Simulation summary

Formula  Case  Theory  Remark  Diagonal component of the surface stress tensor along the 5.43 Å cell edge (tension positive) [N/m]  Surface stress component perpendicular to the 5.43 Å axis (positive in tension) [N/m]  Shear surface stress along the 5.43 Å cell edge (absolute value) [N/m]
a free-standing (100) film of 2 cation layers cut from cubic (fluorite, Fm-3m) CeO2  bare  r²SCAN+rVV10  not checked against measurements; it may have no barrier to the lower form; only metastable  0.82  0.94  0.09